DFT results

We ran r²SCAN on Ca2Pt7ZnP3 (calcium platinum zinc phosphide) (I-4m2) and found that its density of states at the Fermi level is 0.29 per eV per atom.